formula, space group, case, method, remark, result
hexagonal carborundum, P6₃mc, "Na_i at the (0001) triple Shockley SF (5,3), 4H, Zhdanov sequence towards the Si face, q = +1", r2SCAN (VASP), not checked against measurements; uncertain by about 0.01 eV from the potential step across the fault, "ΔE_seg (most stable site in or adjacent to the polar fault vs. the side where the guest is lower in energy, < 0 if bound) 0.190 eV"
hexagonal ruthenium metal, P6₃/mmc, Ag replacing Ru at the peak of the γ-surface path for a 1/3[11̄00] displacement on (0001), r2SCAN meta-GGA, not checked against measurements; the reference site may not be converged, "E_seg at the site nearest the fault plane, negative for binding -0.744 eV; Δγ per 1% of sites (dilute random solution estimate) -31.3 mJ/m²"